At the HISS level, SbSO (space group I4/mmm, No. 139) (+1% uniaxial deformation along [110]) shows a strain-induced change in total energy of 1.157 meV per atom and a uniaxial tensile stress (negative in compression) of 2.160 GPa.